First-principles data

r²SCAN+rVV10 gives the ligand transfer F* + SiI4 → I* + SiFI3, which hands I to a top Li atom (originally bonded to 5 F) on LiF(100) surface (1.18 nm² cell) (remark: the product has a lower form) an equilibrium length of the newly formed I-Li bond in the optimized product structure of 2.72 Å.